First-principles data

crystal & space group & theory & volume [Å³/atom] \\
\hline
calcium mercury zinc oxide (Ca$_2$HgZn$_3$O$_6$) & P3m1, No. 156 & DFT-PBEsol & 14.3 \\